crystal	case	theory	remark	stable defect charge at EF − EV = 0, with EV that of a-ZrO2 [e]	stable charge state with the Fermi level at the conduction band minimum of a-ZrO2 [e]
complex of one oxygen vacancy and 2 hydrogen atoms near the a-ZrO2/a-Al2O3 interface	0.1 angstroms inside the Al2O3 (amorphous) from interface 1	HISS	one site in one model; shallow levels aren't counted; the passivant doesn't stay bonded at the defect; the defect moves or rebonds away from this site; a nearby site is lower; a lower state of another sort isn't counted; its depth differs with its charge	4	0.00